DFT results

PET-OMat-S (machine-learned potential) predicts that Pb$_3$Ge$_5$ (P3m1, no. 156) (remark: doubtful: it relaxed to a cell whose proportions differ from the given one's by over 8%; without LO-TO splitting) has a top zone-centre optical mode of 260 cm^-1.
PW91 gives NbMnCoAl (F$\bar{4}$3m, no. 216) (remark: without LO-TO splitting) a top zone-centre optical mode of 321 cm^-1.
DFT-PBEsol predicts that CuPt-ordered GaAlAs2 (R3m) (+1.5% uniaxial strain along [0001]) (remark: without LO-TO splitting) has a top zone-centre optical mode of 352 cm^-1.
PET-OMat-S (machine-learned potential) gives MnAl (Pm$\bar{3}$m, no. 221) (remark: without LO-TO splitting) a top zone-centre optical mode of 342 cm^-1.
DFT (LDA) predicts that TaNbC (P$\bar{3}$m1, no. 164) (remark: without LO-TO splitting) has a top zone-centre optical mode of 661 cm^-1.
DFT-PBE gives InGaTe$_2$ (I4/mcm, no. 140) (remark: without LO-TO splitting) a top zone-centre optical mode of 226 cm^-1.
DFT-PBEsol gives rutile (TiO$_2$) (-1% [001] uniaxial strain) (remark: without LO-TO splitting) a top zone-centre optical mode of 796 cm^-1. As measured, unstrained TiO2 (rutile, P42/mnm) has a highest zone-centre phonon of 826 cm⁻¹ (Raman-active B2g mode).
DFT-PBEsol gives Cs2SrV4O12 (P4/mmm) (at 3 GPa) (remark: without LO-TO splitting) a top zone-centre optical mode of 1016 cm^-1.
SevenNet-0 (machine-learned potential) predicts that NbCr2Ta3C6 (P3) (remark: without LO-TO splitting) has a top zone-centre optical mode of 736 cm^-1.
PET-OMAD-S (machine-learned potential) predicts that Ge$_2$ZrSiN$_4$ (I$\bar{4}$, no. 82) (remark: without LO-TO splitting) has a top zone-centre optical mode of 802 cm^-1.
CHGNet 0.3.0 (machine-learned potential) gives WMo (Cmmm, no. 65) (+3% (010) biaxial strain) (remark: without LO-TO splitting) a top zone-centre optical mode of 128 cm^-1.
DFT-PBE gives Li$_2$MgHg (Fm$\bar{3}$m, no. 225) (remark: without LO-TO splitting) a top zone-centre optical mode of 326 cm^-1.
DFT-PBE predicts that Mo$_3$InTe$_3$ (P6$_3$/m, no. 176) (-1% [11$\bar{2}$0] uniaxial strain) (remark: without LO-TO splitting) has a top zone-centre optical mode of 268 cm^-1.
MACE-MPA-0 (machine-learned potential) gives SrCaFeTaO$_6$ (F$\bar{4}$3m, no. 216) (remark: without LO-TO splitting) a top zone-centre optical mode of 781 cm^-1.
MACE-MPA-0 (machine-learned potential) gives Sr$_2$ZrHfO$_6$ (Amm2, no. 38) (remark: without LO-TO splitting) a top zone-centre optical mode of 783 cm^-1.
PET-OMat-S (machine-learned potential) predicts that Ta$_2$As$_3$P (Cm, no. 8) (+2% [001] uniaxial strain) (remark: without LO-TO splitting) has a top zone-centre optical mode of 317 cm^-1.